The O atom (of those within 4 Å) whose 1s level changes most at an O vacancy (charge +2) in a-In–Ga–Zn–O with cation ratio In:Ga:Zn = 4:1:1 was studied in r2SCAN with a full core hole (remark: such values missed their lab check; a learned potential made the glass; some sites include a lasting rearrangement of the glass), where its spread (1 s.d.) of the shift in the centre of gravity of the O K-edge absorption among 31 sites equals 0.27 eV, its first-moment (centroid) shift ΔE of the O K-edge absorption versus the same atom in the defect-free host, mean for the 5 sites coordinated to 2 In and 1 Ga equals -0.13 eV, its centroid shift of the O K-edge X-ray absorption, same atom with versus without the defect, mean over 4 sites bonded to 2 In, 1 Ga and 1 Zn equals -0.21 eV, its centroid shift of the O K-edge X-ray absorption, same atom with versus without the defect, mean over 5 sites bonded to 3 In equals -0.14 eV, its centroid shift of the O K-edge X-ray absorption, same atom with versus without the defect, mean over 6 sites bonded to 4 In equals -0.19 eV and its centroid shift of the O K-edge X-ray absorption, same atom with versus without the defect, mean over 4 sites bonded to 1 In, 1 Ga and 1 Zn equals 0.18 eV.